Simulation summary

Lu2Cu2HgSe5 (R3m) by HSE06 -> theoretical band gap 1.42 eV
CeHg3Se2F6 (P-3m1) by r²SCAN+D4 -> theoretical band gap 2.50 eV